Computed values

| Formula | Space group | System | Functional | Remark | Result |
|---|---|---|---|---|---|
| parallel bilayer of boron phosphide on WS2 in AbA Ca stacking | - | bottom-up stacking notation, uppercase anions, strained into a commensurate 1×1 cell | rev-vdW-DF2 | not checked against measurements | valence band maximum with respect to the top-surface vacuum level -5.289 eV; CBM vs. vacuum (top surface) -4.358 eV |
| amorphous SiO2 surface bearing 4.1 OH groups per nm² | - | reaction O-H* + HfCl4 → O-HfCl3* + HCl at a full inhibitor layer of (dimethylamino)trimethylsilane (bound by SiMe3(NMe2) + H* → SiC3H9* + C2H7N; 2.8 per nm²), less one molecule per cell,, 1.45 nm² supercell | optB88-vdW//r²SCAN+rVV10 | not checked against measurements; one patch of a glass that a learned potential made; the slab has a lower form | TS energy relative to separated reactants -0.33 eV; barrier height measured from the adsorbed state 0.62 eV; inhibitor-induced shift in transition-state energy (inhibited minus uninhibited surface, each at its best site) 0.36 eV; ΔE_r for forming the adsorbed products from the non-interacting reactants -0.64 eV; ΔE_r for non-interacting reactants going to non-interacting products -0.18 eV |
| the product complex of the gas-phase ligand exchange SiH2Cl2 + Al(N(CH3)2)3 → SiHCl2N(CH3)2 + AlH(N(CH3)2)2 | - | singlet | ωB97X-D3(BJ) | - | distance between the Al and H atoms that become bonded in the reaction 1.59 Å; Al-H MBO (bond formed on reaction) 1.01 |
| SiH3SiH2/CoSi2(111) (Si termination, SiCl precoverage 5.4 nm⁻²) | - | surface cell area 1.12 nm² | rev-vdW-DF2 | - | shortest adsorbate-to-substrate Si–Co bond distance 2.36 Å; nearest-neighbor distance from adsorbate Si to surface Si 2.79 Å; longest Si-H bond length in the adsorbate 1.51 Å; silicon–silicon bond length in the adsorbate 2.38 Å |
| substitutional Ge at the Si site 3.0 Å below the Co/Si-terminated CoSi(100) surface | - | - | rev-vdW-DF2 | - | height of Ge relative to the top atomic plane of the clean surface -2.95 Å; Ge off-centering distance 0.03 Å; Ge–Co nearest-neighbour distance 2.34 Å; Ge–Si nearest-neighbour distance 2.73 Å; AIM atomic charge q_Ge 0.19 e; greatest distance moved by a host atom 0.07 Å |
| hydrogenated amorphous silicon nitride (a-SiN:H, 20 at.% H, Si44N62H26 supercell) | - | reaction Si-N + NH3 → Si-NH2 + H-N of one molecule with one Si-N bond, for a single 1.78 Å bond selected for its low transition-state energy, attacked Si coordinated by 1 H and 3 N, leaving N by 3 Si at 107° and 120° to that bond | rev-vdW-DF2 on r²SCAN+rVV10 geometries | barely checked against measurements; the glass is a bond-switching model; probably about 0.2 eV too low, to judge by coupled cluster on molecules | barrier height ΔE‡ relative to the infinitely separated molecule and glass 0.35 eV; E_a (from the molecule's lowest state next to the bond) 0.08 eV |
| clean (0001) surface of ruthenium | - | C atom (bonded to 2 H, O and C; one of 4 alike) of intact adsorbed Si(OEt)4, adsorbed at an areal density of 0.99/nm² | r²SCAN on r²SCAN+rVV10 geometries | - | atoms-in-molecules (AIM) charge on C in the ground state 0.40 e; initial-state ΔBE(C 1s) range across like atoms (max − min) 0.47 eV |
| aqueous-phase [Ga(C3H6NO3)(H2O)4]2+ | - | octahedral, singlet, ligand bound by 1 amine N and 1 carboxyl O, protonated at alcohol O; ligand, in any protonation state: L-serinate | B3LYP-D4/C-PCM with 12 explicit outer waters | - | avg. d(Ga–O_carboxyl) 1.974 Å; average Ga–N(amine) bond length 2.065 Å; mean bond length ⟨Ga–O_w⟩ 2.016 Å; number of H-bonds donated by the solute to the outer waters 10; number of H-bonds accepted by the solute from the outer waters 3 |
| the reaction SiBr2Cl2* → SiBrCl2* + Br* on Si-terminated tetragonal MoSi2(112) | - | - | rev-vdW-DF2 | this method missed its lab check | activation barrier relative to the adsorbed reactant 0.41 eV; transition-state energy relative to the gas-phase reactant -0.08 eV |
| Si27C18O45H54 supercell representing low-k OSG (SiCOH) with 2 terminal methyls per 3 Si | - | reaction Si-O + H2O → Si-OH + H-O of one molecule with one Si-O bond, at the saddle point, for one site chosen for a low-lying TS (bond length 1.63 Å, attacked Si neighbors: 4 O, leaving O neighbors: 2 Si, Si–O–Si angle: 126°) | r²SCAN+rVV10 | the glass is a bond-switching model | Bader atomic charge Q of the attacked silicon centre 3.26 e; atoms-in-molecules (AIM) net charge of the leaving oxygen -1.57 e; partial charge (Bader) on the molecule's O -1.41 e; q_Bader(transferred H) 0.67 e |
| Mo | Im-3m | isolated 1.42 nm thick (100) slab, d = 9 ML, current parallel to [011], T = 300 K | PBEsol on rescaled r²SCAN geometries | not checked against measurements | conductance per unit width in the ballistic limit 17.8 G₀/nm; ballistic conductance per unit area 0.980 ×10¹⁵ S/m²; ballistic conductance per unit area relative to bulk 0.793; relative conductivity σ/σ_bulk (constant-τ approximation, same τ for both) 0.427 |
| Co | P63/mmc | cleavage through a sheet of Re on Co sites in the (0001) plane, 4.78 Re per nm² or 1 per 4 primitive cells of the plane, neutral cell, cut between atomic planes 1.98 Å apart, with Re on the relaxed surface after cleaving | DFT (PBEsol) | - | work function φ (of the face with Re) 5.35 eV |
| N_O at the 180° domain wall parallel to (100) in the tetragonal phase of PbTiO3 | - | SrTiO3-clamped a and b axes, net charge -1 on the defect, crystal coordinates (0.5, 0.5, 0) in the non-polar parent cell, defect density on the wall 1 per 65 Å² | r²SCAN+rVV10 | not checked against measurements; uncorrected for its images' field, which can attract the wall | defect binding energy at the domain wall, where positive values favor binding 0.150 eV; energy difference between the two domains (absolute value) 0.001 eV |
| amorphous Ga2O3 with one O atom replaced by N | - | on a threefold-coordinated O site with Ga neighbors at 1.82, 1.91 and 1.95 Å in the pristine host | DD-PBE0 | a learned potential made the glass; not checked against measurements, and a related check on crystals missed; a single hole may be bound too weakly; one site in one model | U_eff 0.43 eV |
| isolated system of one neutral calcium atom and one neutral zinc atom | - | zero of energy at infinitely separated atoms, lowest electronic state obtained | scalar-relativistic PBE0 | not checked against measurements | interatomic potential energy U(r) at r = 3 Å 0.086 eV; interatomic potential energy U(r) at r = 3.25 Å -0.046 eV |
| Zn-Zr co-doped h-BN-like GaN (25% Zn, 25% Zr of cation sites), constrained to be planar | - | zero external stress, random alloy modelled by one Ga24Zn12Zr12N48 SQS | DFT (PBEsol) | not checked against measurements | unit-cell parameter a 3.447 Å; cell length c 4.678 Å |
| aqueous conversion of [SbF(OH)2(H2O)] (seesaw, singlet) to [SbF(OH)2(H2O)2] (square pyramidal, singlet) | - | liquid water as the balancing species | r²SCAN-D4/SMD//B3LYP-D4 with no outer waters | not checked against measurements | ΔG⦵ at 25 °C 10.0 kJ/mol |
| gaseous ZnMe(NEtMe) | - | name: (ethylmethylamido)(methyl)zinc | ωB97M-V//ωB97X-D3(BJ) | not checked against measurements | vertical ionization energy 7.46 eV; adiabatic ionization potential 7.25 eV |
| Al2Sc | Fd-3m | interstitial Al, Al-Sc dumbbell on Sc's site, oriented about ⟨1-11⟩ | RPBE + dilute-defect thermodynamics | not checked against measurements | Arrhenius formation energy at 300 °C at exact stoichiometry 3.58 eV; effective formation energy at 300 °C with 0.2 at.% excess Al 3.13 eV; effective formation energy at 300 °C with 0.2 at.% excess Sc 4.04 eV |
| gaseous Fe(dmp)2 | - | dmp: 3-dimethylaminopropyl | PBE0-D3(BJ) | a ground state's spin is unsure | interatomic distance between the central iron atom and the carbon atom of the ligand 2.081 Å; interatomic distance between the central iron atom and the nitrogen atom of the ligand 2.250 Å; q_IAO of the central Fe 1.14 e; Q_Bader of the central Fe 1.10 e |
| O3 on Ge(100)-(2×1) bearing an OH–H pair on every dimer in the same-side (non-alternating) arrangement along the row | - | intact molecule, surface coverage 0.78 nm^-2 | ωB97M-V//r²SCAN+rVV10 | not checked against measurements; at best metastable, as a reacted form is lower in r2SCAN+rVV10; a bond of the surface opens | adsorption energy, defined as E(adsorbate/surface) − E(surface) − E(free adsorbate) -1.39 eV |
| a-In–Ga–Zn–O with cation ratio In:Ga:Zn = 3:1:1 | - | O atom (bonded to 1 In and 3 Zn; 2.74 Å from the defect) at an O vacancy (charge 0; the missing O was bonded to 1 In and 3 Zn; nearest metals In at 1.2 Å, Zn at 2.0 Å, Zn at 2.4 Å, Zn at 2.8 Å and Zn at 3.3 Å) | r2SCAN meta-GGA | not checked against measurements; a learned potential made the glass; with the core hole its sign may differ | initial-state chemical shift of the O 1s binding energy from its mean in the defect-free film 0.04 eV; initial-state O 1s core-level binding energy shift relative to the same atom in the defect-free structure 0.22 eV |
| amorphous InGaZnO4 (a-InGaZnO4) | - | Zn atom (bonded to 4 O; 3.05 Å from the defect) at an O vacancy holding one H (charge +1; as H on metal; the missing O was bonded to 3 In and 1 Zn; nearest metals In at 2.1 Å, In at 2.3 Å, In at 2.4 Å, Zn at 2.4 Å and Zn at 3.0 Å) | LAK on r²SCAN geometries | such values missed their lab check; a learned potential made the glass | C_Q(⁶⁷Zn) -15.3 MHz |
| Ge–Ge bond-breaking reaction of N(CH3)4⁺/OH⁻ with Ge(GeH3)(OH)2-GeH3, a cluster model for germanium, in water | - | explicit solvation by 3 extra waters, 1 molar etchant in preassociated form, associative channel | PBE0-D3(BJ)/SMD//B3LYP-D4 | this method missed its lab check; the change with temperature is unreliable; ωB97M-V's barriers for Ge and SiGe are far above those from measured etch rates | common logarithm of the transition-state theory (TST) rate per bond per second with 1 molar pre-associated etchant at 80 °C 2.2 |